{"compound": "In2GaAlSb4", "space_group": "Cm", "system": "(010) surface, 6.8 Å film", "method": "PBE", "electron affinity [eV]": 4.45}
{"compound": "AlAs", "system": "(110)-oriented film, film thickness ~14 Å", "method": "LDA", "electron affinity [eV]": 4.57}
{"compound": "CdSb-type ZnSb (001)", "system": "12.1 Å thick film", "method": "r2SCAN", "electron affinity [eV]": 4.20}
{"compound": "HgSO₄ (100)", "space_group": "Pmn2₁", "system": "6.6 Å thick film", "method": "PBEsol", "electron affinity [eV]": 5.69}
{"compound": "HfO2", "space_group": "Pca21", "system": "(100) surface, 10.4 Å film", "experiment": "HfO2 (phase not stated): electron affinity 2.7 eV", "method": "rSCAN", "electron affinity [eV]": 2.84}
{"compound": "BaSrO2", "space_group": "P4/mmm", "system": "(110) surface, 10.9 Å film", "method": "PBE+D4", "electron affinity [eV]": 1.12}
{"compound": "ZrHfO₄ (010)", "space_group": "Pc", "system": "15.7 Å thick film", "method": "LDA", "electron affinity [eV]": 3.99}
{"compound": "InSc₂N₃ (100)", "space_group": "C2/m", "system": "13.6 Å thick film", "method": "PBE", "electron affinity [eV]": 3.12}
{"compound": "Sb₄Se₃Te₃", "system": "two-dimensional crystal", "method": "HSE06@PBE", "remark": "doubtful", "electron affinity [eV]": 4.43}
{"compound": "Zn₄MgS₅ (11-20)", "space_group": "R3m", "system": "5.8 Å thick film", "method": "PBE", "electron affinity [eV]": 3.45}
{"compound": "Sn₂MgO₃ (010)", "space_group": "P2₁/m", "system": "4.0 Å thick film", "method": "LDA", "electron affinity [eV]": 2.75}
{"compound": "1T-HfSe₂", "space_group": "P-3m1", "system": "two-dimensional crystal, 1 ML", "method": "PBE", "electron affinity [eV]": 5.03}
{"compound": "NaCl-type YbTe (001)", "system": "6.2 Å thick film", "method": "r²SCAN+D4", "remark": "4f levels left out", "electron affinity [eV]": 2.86}
{"compound": "ZnCdSSe (11-20)", "space_group": "P3m1", "system": "6.2 Å thick film", "method": "PBEsol+D3(BJ)", "electron affinity [eV]": 4.04}
{"compound": "α-HGaO₂ (010)", "system": "6.0 Å thick film", "method": "PBEsol", "electron affinity [eV]": 4.41}
{"compound": "AgBiS2", "space_group": "R-3m", "system": "(11-20) surface, 4.1 Å film", "method": "PBE", "electron affinity [eV]": 3.02}
{"compound": "AgCl (10-10)", "space_group": "P6₃mc", "system": "14.5 Å thick film", "experiment": "AgCl (Fm-3m): electron affinity 3 eV", "method": "PBE", "electron affinity [eV]": 4.85}
{"compound": "ZrSSe", "space_group": "P3m1", "system": "sheet, 2 layers", "method": "SCAN", "remark": "doubtful", "electron affinity [eV]": 5.30}
{"compound": "SnGeSe₃S", "system": "two-dimensional crystal", "method": "HSE03", "electron affinity [eV]": 5.52}
{"compound": "InBi", "system": "(100) film, about 7 Å thick, with P for the outermost Bi", "method": "PBEsol", "electron affinity [eV]": 4.38}
{"compound": "alpha-cristobalite GeO2", "space_group": "P41212", "system": "(001) surface, 18.0 Å film", "method": "WC", "electron affinity [eV]": 5.75}
{"compound": "thortveitite (Sc₂Si₂O₇)", "space_group": "C2/m", "system": "(110) face, 5.1 Å thick film", "method": "WC", "electron affinity [eV]": 3.21}
{"compound": "tetragonal γ-AlLiO₂ (001)", "system": "4.7 Å thick film", "method": "revTPSS", "electron affinity [eV]": 2.36}
{"compound": "α-cristobalite SiO2", "space_group": "P43212", "system": "(001) surface, 7.0 Å film", "experiment": "SiO2 (phase not stated): electron affinity 0.9 eV", "method": "PBE", "electron affinity [eV]": 3.80}
{"compound": "wurtzite HgSe (11-20)", "space_group": "P6₃mc", "system": "6.5 Å thick film", "method": "PBE", "electron affinity [eV]": 4.42}
{"compound": "2H-SnS₂", "system": "two-dimensional crystal, 4-layer slab", "experiment": "SnS2 (P-3m1): electron affinity 4.16 eV (single crystal, 300 K, slight surface contamination, possible band bending, XPS and IPES)", "method": "rev-vdW-DF2", "electron affinity [eV]": 5.49}
{"compound": "cubic SrF2", "space_group": "Fm-3m", "system": "(111) surface, 10.2 Å film", "method": "PBE", "electron affinity [eV]": 1.37}
{"compound": "NbCuO₃ (11-20)", "space_group": "R-3c", "system": "5.1 Å thick film", "method": "PBEsol", "electron affinity [eV]": 4.17}
{"compound": "PbSnO2", "space_group": "P4mm", "system": "sheet, 3 layers", "method": "HSE06@PBE", "remark": "doubtful", "electron affinity [eV]": 5.07}
{"compound": "WSSe", "space_group": "P-3m1", "system": "two-dimensional crystal, 1 ML", "method": "r2SCAN", "remark": "doubtful", "electron affinity [eV]": 3.31}
{"compound": "3R-MoSSe", "space_group": "R3m", "system": "sheet, 2 layers", "method": "r2SCAN", "remark": "doubtful", "electron affinity [eV]": 5.04}
{"compound": "K2NiF4-type ZrBa₂S₄ (100)", "system": "4.9 Å thick film", "method": "PBEsol", "electron affinity [eV]": 3.06}